Benchmark for Hf2SnN MAX phase (P63/mmc)

### Lattice constant c
| source | value | notes |
|---|---|---|
| r²SCAN | 14.51 Å | calculated |
| expt. | 14.3 Å | MAX phase |

### Lattice constant a
| source | value | notes |
|---|---|---|
| r²SCAN | 3.252 Å | calculated |
| expt. | 3.31 Å | MAX phase |
| expt. | 3.3 Å | - |